Task: estimate the HSE06 result for HgZnSiTe$_{4}$ (space group I-4, no. 82).
Answer: computed energy gap 1.42 eV

Task: estimate the r2SCAN0 result for Ba$_{2}$BeF$_{6}$ (space group I4/mmm, no. 139).
Answer: computed energy gap 10.70 eV

Q: What does PBE give for CsAg$_{2}$VS$_{4}$ (space group I-42m, no. 121)?
A: The computed energy gap is 0.18 eV.

Q: What does HSE06 give for B$_{3}$AsS$_{6}$ (space group R3, no. 146)?
A: The computed energy gap is 3.15 eV.

Q: What does HSE06 give for rubidium strontium fluoride (RbSrF$_{3}$) (space group R-3, no. 148)?
A: The computed energy gap is 7.94 eV.

Q: What does r2SCAN0 give for Li2ZrF6 (space group P-31m)?
A: The computed energy gap is 10.45 eV.

Task: estimate the PBEsol result for szomolnokite (FeSO$_{4}$·H$_{2}$O) (space group C2/c, no. 15).
Answer: computed energy gap 0.27 eV

Q: What does r2SCAN give for SrInGaO$_{4}$ (space group Pnma, no. 62)?
A: The computed energy gap is 2.92 eV.